Computed values

BaYbFe4O7 (space group No. 82) | HSE06 (remark: 4f moments left out) | net moment 1.38 μB per atom
FeNi9Cu2 (space group No. 123) | PBEsol+SOC | net moment 0.61 μB per atom
MnBi2FeO6 (space group R-3) | r²SCAN | net moment 0.71 μB per atom
CoV (space group No. 221), +0.5% [110] uniaxial strain | OFR2 | net moment 0.97 μB per atom